Compound	Symmetry	System	Functional	Remark	Effective activation energy at 300 °C of diffusion by the Nb vacancy, formation plus migration (in the basal plane) [eV]	Effective activation energy at 300 °C of diffusion by the Nb antisite-vacancy pair, formation plus migration (in the basal plane) [eV]	Effective activation energy at 300 °C of diffusion by the Si antisite-vacancy pair, formation plus migration (in the basal plane) [eV]	Effective activation energy at 300 °C of diffusion by the divacancy, formation plus migration (in the basal plane) [eV]	Effective activation energy at 300 °C of diffusion by the Nb interstitial, formation plus migration (in the basal plane) [eV]
niobium disilicide	P6₂22	0.2 at.% Nb-rich	r2SCAN + dilute-defect thermodynamics	this method missed its lab check on diffusion in compounds; a lower path may exist	9.35	2.33	15.36	8.23	4.90